compound & space group & system & functional & plasma energy of the free electrons [eV] \\
\hline
Ca$_{3}$Al$_{8}$B$_{12}$ & P4/mmm & wavelength: 555, thickness: 10 & PBEsol, from the optical spectrum & 4.97 \\
KIrO$_{3}$ & Pm$\bar{3}$m & - & r2SCAN, from the optical spectrum & 4.63 \\
AcBiTe & I4/mmm & wavelength: 555, thickness: 200 & PBEsol, from the optical spectrum & 4.63 \\
SnSbTe & P4/nmm & - & r2SCAN, from the optical spectrum & 3.38 \\
BaCu$_{2}$As$_{2}$ & I4/mmm & wavelength: 633, thickness: 10 & r2SCAN, from the optical spectrum & 4.11 \\
SrSnP & P4/nmm & - & r2SCAN, from the optical spectrum & 4.11 \\
Li$_{5}$Cu$_{2}$Ge$_{2}$ & P$\bar{3}$m1 & - & r2SCAN+rVV10, from the optical spectrum & 4.62 \\
CsSn5 & P6/mmm & wavelength: 633, thickness: 10 & PBEsol, from the optical spectrum & 6.05 \\
Ca2Pt2In & C2/c & - & r2SCAN, from the optical spectrum & 2.84 \\
AlTi$_{2}$O$_{5}$ & Cmcm & - & r2SCAN, from the optical spectrum & 1.54 \\
Na$_{5}$Bi$_{4}$ & I4/mmm & - & r2SCAN+rVV10, from the optical spectrum & 6.76 \\
Zr$_{2}$CuP$_{2}$ & P6$_{3}$/mmc & wavelength: 633, thickness: 10 & PBEsol, from the optical spectrum & 4.70 \\
Ba$_{2}$MgGe$_{2}$ & P4/mbm & - & r2SCAN, from the optical spectrum & 2.14 \\
Y2AlGe2 & P4/mbm & - & r2SCAN, from the optical spectrum & 3.23 \\
CaMgAl$_{4}$ & F$\bar{4}$3m & - & r2SCAN, from the optical spectrum & 6.83 \\
AuCu3-type YTl3 & Pm-3m & - & r2SCAN, from the optical spectrum & 6.52 \\
Ba$_{2}$As & I4/mmm & - & r2SCAN+rVV10, from the optical spectrum & 2.43 \\
Hg5H2ClF2 & C2/m & - & r2SCAN+rVV10, from the optical spectrum & 5.20 \\
Cu$_{3}$S$_{2}$ & P6$_{3}$/mmc & - & r2SCAN, from the optical spectrum & 3.57 \\
michenerite (BiPdTe) & - & - & r2SCAN, from the optical spectrum & 3.44 \\
Rb$_{3}$I$_{2}$ & R$\bar{3}$m & - & r2SCAN, from the optical spectrum & 1.70 \\
Mg$_{3}$NiPt$_{2}$Sn$_{3}$ & Imm2 & - & r2SCAN, from the optical spectrum & 6.33 \\
beta-MgAgSb & P4/nmm & - & r2SCAN, from the optical spectrum & 2.10 \\
Mg$_{7}$Pt$_{8}$Zn$_{2}$Ge$_{8}$ & R3m & - & r2SCAN, from the optical spectrum & 4.70 \\